First-principles data

| Formula | Case | Method | Ionization potential [eV] |
|---|---|---|---|
| TaInBaO5 | film, in (110) orientation,, ≈11-Å-thick layer, indices in the ordered crystal's lattice basis | PBEsol | 5.41 |